We ran DFT-HSE06 on Ir2Co3PtAl2 [Pmmm] (-0.5% biaxial strain in the (001) plane) and found that its density of states within about 0.2 eV of the Fermi energy is 0.252 states/eV per atom, its near-EF spin polarization is -24.59 % and its largest atomic spin magnetic moment is 2.147 μB.